Computed values

HISS predicts that Hf2Ge [I4/mcm, #140] (-3% biaxial strain in the (001) plane, other dimensions held) has a density of states within about 0.2 eV of the Fermi energy of 0.324 states/eV per atom, a strain energy per atom of 40.66 meV atom⁻¹ and an average of the two in-plane principal stresses (tension taken as positive) of -11.98 GPa.